First-principles data

At the PET-OMAD-S+D3(BJ) (machine-learned potential) level, tetragonal BAl2As2Sb (I-4m2) shows a cell volume per atom of 21 A^3/atom.